{"compound": "bare Co(0001)", "system": "I atom (bonded to 3 Co of the surface) of reacted HI (split into I (on Co) and H (on Co)), coverage 1.19 per nm²", "method": "r2SCAN+rVV10", "remark": "other products may be lower", "minimum I–Co bond distance to the substrate [Å]": 2.62, "max. I-Co bond length (adsorbate-substrate) [Å]": 2.63, "height above the topmost non-hydrogen atom of the adsorbate-free surface [Å]": 2.2}